DFT results

| compound | case | functional | remark | axial hyperfine parameter b of ⁹¹Zr (defined by A∥ = a + 2b) [MHz] |
|---|---|---|---|---|
| monoclinic O<sub>2</sub>Zr | substitutional aluminum on the zirconium site (Al<sub>Zr</sub>), charge 0, spin 1/2, about C1 symmetry, nucleus: Zr with 7 O at 2.04 to 2.30 Å, 4.77 Å from the atom with the most spin | PBEsol on HSE06 geometries | a lower, rearranged state exists; the isotropic part lacks core polarization | -0.56 |